LaCoC2 (#76) | DFT (r2SCAN) | crystal density 6.827 g cm⁻³ | average nearest-neighbor distance 1.856 Å | lattice constant a 3.861 Å | lattice parameter c 14.48 Å | Co-site bond length averaged over the 4 nearest neighbours 1.997 Å
Zr6In2N (P4/mmm) | DFT (r2SCAN) | crystal density 7.239 g cm⁻³ | average nearest-neighbor distance 2.663 Å | lattice constant a 4.493 Å | lattice parameter c 8.991 Å | mean first-shell distance at the Zr site 2.982 Å
Ti2V2C3 (#160) | DFT-PBEsol | crystal density 5.340 g cm⁻³ | average nearest-neighbor distance 2.039 Å | lattice constant a 2.988 Å | lattice parameter c 28.19 Å | mean first-shell distance at the V site 2.045 Å
Ti2Pt2Se7Te (P3m1) | rev-vdW-DF2 | crystal density 7.222 g cm⁻³ | average nearest-neighbor distance 2.570 Å | lattice constant a 3.697 Å | lattice parameter c 22.65 Å | Ti-site bond length averaged over the 6 nearest neighbours 2.595 Å
CaOsCoC2 (#119) | DFT (r2SCAN) | crystal density 7.970 g cm⁻³ | average nearest-neighbor distance 2.207 Å | lattice constant a 3.563 Å | lattice parameter c 10.28 Å | Os-site bond length averaged over the 4 nearest neighbours 2.005 Å
Hf2VS5Te (#156) | r2SCAN+rVV10 | crystal density 5.862 g cm⁻³ | average nearest-neighbor distance 2.527 Å | lattice constant a 3.585 Å | lattice parameter c 17.71 Å | V-site bond length averaged over the 6 nearest neighbours 2.437 Å
ZrRh (#65) | DFT (r2SCAN) | crystal density 9.136 g cm⁻³ | average nearest-neighbor distance 2.781 Å | lattice constant a 6.510 Å | cell parameter along the b axis 6.957 Å | lattice parameter c 3.116 Å | Zr-site bond length averaged over the 11 nearest neighbours 2.923 Å
ZnGa2Se4 (Fd-3m), -1.5% uniaxial strain along [110] | hybrid DFT (HSE06) | crystal density 5.665 g cm⁻³ | average nearest-neighbor distance 2.502 Å | d_min(Ga–first shell) 2.568 Å | maximum first-shell Ga–neighbour separation r_max 2.608 Å | ⟨ε⊥⟩ 0.483 % [expt.: unstrained ZnGa2Se4 (defect chalcopyrite or defect stannite): density 5.13 g/cm³ (298 K)]
HfNbMo2S8 (P-6m2) | r2SCAN+D3(BJ) | crystal density 5.185 g cm⁻³ | average nearest-neighbor distance 2.454 Å | lattice constant a 3.297 Å | lattice parameter c 24.49 Å | Hf-site bond length averaged over the 6 nearest neighbours 2.492 Å
La4CoBi2 (#11) | DFT (r2SCAN) | crystal density 7.607 g cm⁻³ | average nearest-neighbor distance 2.691 Å | lattice constant a 6.978 Å | cell parameter along the b axis 6.947 Å | lattice parameter c 9.917 Å | conventional-cell β 110.3 degrees
SrNa2S2 (#164) | DFT (r2SCAN) | crystal density 2.667 g cm⁻³ | average nearest-neighbor distance 2.814 Å | lattice constant a 4.431 Å | lattice parameter c 7.240 Å | Na-site bond length averaged over the 4 nearest neighbours 2.775 Å
Ni2CoGe (#216) | DFT-PBEsol | crystal density 9.436 g cm⁻³ | average nearest-neighbor distance 2.423 Å | lattice constant a 5.596 Å | Ni-site bond length averaged over the 8 nearest neighbours 2.423 Å
TiNbGe2Si2 (F222) | DFT (r2SCAN) | crystal density 6.263 g cm⁻³ | average nearest-neighbor distance 2.588 Å | lattice constant a 4.889 Å | cell parameter along the b axis 8.485 Å | lattice parameter c 8.748 Å | Nb-site bond length averaged over the 10 nearest neighbours 2.746 Å
PbGe9 (#119) | DFT (r2SCAN) | crystal density 5.840 g cm⁻³ | average nearest-neighbor distance 2.496 Å | lattice constant a 4.097 Å | lattice parameter c 29.17 Å | Pb-site bond length averaged over the 4 nearest neighbours 2.666 Å
NiRhPdGa (#216), +2% biaxial strain in the (001) plane | DFT-PBEsol | crystal density 10.70 g cm⁻³ | average nearest-neighbor distance 2.574 Å | d_min(Pd–first shell) 2.574 Å | maximum first-shell Pd–neighbour separation r_max 2.574 Å | strain perpendicular to the (001) plane -3.169 %
CrHfTaC3 (#44) | DFT (r2SCAN) | crystal density 11.19 g cm⁻³ | average nearest-neighbor distance 2.201 Å | lattice constant a 3.169 Å | cell parameter along the b axis 4.479 Å | lattice parameter c 9.352 Å | Hf-site bond length averaged over the 6 nearest neighbours 2.255 Å
MgHgZn2Te4 (#38) | hybrid DFT (HSE06) | crystal density 5.677 g cm⁻³ | average nearest-neighbor distance 2.710 Å | lattice constant a 4.465 Å | cell parameter along the b axis 8.902 Å | lattice parameter c 12.75 Å | Hg-site bond length averaged over the 4 nearest neighbours 2.822 Å
BaYZn2Ga2 (#164) | DFT (r2SCAN) | crystal density 5.764 g cm⁻³ | average nearest-neighbor distance 2.835 Å | lattice constant a 4.504 Å | lattice parameter c 8.139 Å | Ba-site bond length averaged over the 14 nearest neighbours 3.688 Å
Li2ThBi2 (#164) | hybrid DFT (HSE06) | crystal density 7.825 g cm⁻³ | average nearest-neighbor distance 2.930 Å | lattice constant a 4.629 Å | lattice parameter c 7.591 Å | Bi-site bond length averaged over the 7 nearest neighbours 3.030 Å
Li2NbO3 (#71) | DFT (r2SCAN) | crystal density 4.695 g cm⁻³ | average nearest-neighbor distance 2.017 Å | lattice constant a 2.886 Å | cell parameter along the b axis 4.009 Å | lattice parameter c 9.463 Å | Nb-site bond length averaged over the 6 nearest neighbours 2.065 Å
Ag3PS4 (I-42m) | DFT (r2SCAN) | crystal density 4.635 g cm⁻³ | average nearest-neighbor distance 2.244 Å | lattice constant a 5.660 Å | lattice parameter c 10.80 Å | Ag-site bond length averaged over the 4 nearest neighbours 2.555 Å
ReTiS4 (#160) | rev-vdW-DF2 | crystal density 5.599 g cm⁻³ | average nearest-neighbor distance 2.414 Å | lattice constant a 3.284 Å | lattice parameter c 34.51 Å | Ti-site bond length averaged over the 6 nearest neighbours 2.425 Å
NbMoN2 (#164) | DFT (r2SCAN) | crystal density 8.657 g cm⁻³ | average nearest-neighbor distance 2.194 Å | lattice constant a 2.889 Å | lattice parameter c 5.753 Å | Nb-site bond length averaged over the 6 nearest neighbours 2.220 Å
CoNb6 (I4/mmm) | DFT (r2SCAN) | crystal density 8.688 g cm⁻³ | average nearest-neighbor distance 2.770 Å | lattice constant a 3.249 Å | lattice parameter c 22.32 Å | Co-site bond length averaged over the 8 nearest neighbours 2.714 Å